formula, space group, case, theory, remark, result
Mg3Nb2, R-3m, -, DFT-HSE06, -, calculated band gap 0.00 eV
Ta8Au, I4/mmm, -, r2SCAN+D3(BJ)-ATM+SOC, -, "near-Fermi-level density of states (DOS, window half-width ≈ 0.2 eV) 0.718 states/eV per atom"
HfAu2In, P4/mmm, -, DFT-HSE06, -, incompressibility 103 GPa
Ta2CoAl3, R-3m, at 5 GPa, DFT-PBEsol, -, "near-Fermi-level density of states (DOS, window half-width ≈ 0.2 eV) 0.765 states/eV per atom; directionally averaged bare plasma frequency 3.692 eV; ab-plane unscreened plasma frequency 3.639 eV; ρ0λ averaged over transport directions 12.32 10⁻¹⁶ Ω m²; ab-plane ρ × λ 12.99 10⁻¹⁶ Ω m²; product of resistivity and electron mean free path along the c direction 11.16 10⁻¹⁶ Ω m²"
Cd6ZrO8, Fm-3m, -, DFT-HSE06, doubtful: it includes the strain energy of another functional's geometry, formation energy -1.50 eV per atom
h-magnesium oxide, -, "under biaxial strain of +1.5% in the (11-20) plane, other dimensions fixed", DFT-r2SCAN, -, average nearest-neighbor distance 2.023 Å; shortest O nearest-neighbour distance 2.023 Å; longest O bond length in the first coordination shell 2.119 Å
LiGa3As2Te2, P-4m2, -, DFT-PBEsol, -, hole effective mass mh* harmonically averaged over directions 0.196 m_e; Hill-averaged shear modulus GH 19.32 GPa; VRH-averaged elastic modulus E 50.60 GPa; elastic constant C11 95.78 GPa; elastic constant C12 14.66 GPa
Ba4Pt4ZnCd3, Imm2, -, DFT-r2SCAN, -, Cd–neighbour distance averaged over the 3 closest atoms 2.732 Å
HfW2O8, P-3m1, +1.6% biaxial strain in the (0001) plane, rVV10, doubtful: it relaxed to a cell whose proportions differ from the given one's by over 8%; without LO-TO splitting, ω_max(Γ) 998 cm⁻¹
AlZn, Cm, on the lattice of AlCu, DFT-r2SCAN, -, dimensionless electron–phonon coupling λel-ph 0.450; electron mean free path at 300 K 14.22 nm
Li2CdSiSe2STe, Cm, "under biaxial strain of +2.4% in the (001) plane, other dimensions fixed", DFT-PBEsol, without LO-TO splitting, ω_max(Γ) 471 cm⁻¹
Nb4SiC2P, P-6m2, -, BEEF-vdW, -, formation energy -0.70 eV per atom
BaCaSeS, P1, -, SevenNet-l3i5 (machine-learned potential), -, Hill-averaged shear modulus GH 21.96 GPa; VRH-averaged elastic modulus E 56.40 GPa; frequency of the highest optical mode at Γ in the computed cell 210.8 cm⁻¹; ΔE_mix vs. R-3m BaCaS2 and R-3m BaCaSe2 5.506 meV/atom; Poisson's ratio νH in the Hill approximation 0.284; longitudinal sound speed in the polycrystalline material 4.269 km/s
hafnium silicate, I41/amd, shear strain of +1.5% between the [110] and [001] directions, DFT-PBEsol, -, strain energy per atom 0.845 meV/atom; τ 1.682 GPa
Fe2Ga2S5, P-3m1, -, r2SCAN+rVV10, not the ground state; without LO-TO splitting, ω_max(Γ) 442 cm⁻¹
Nb10SnPb, C2/m, -2.25% uniaxial strain along [100], DFT-r2SCAN, -, atomic volume 18.6 Å³/atom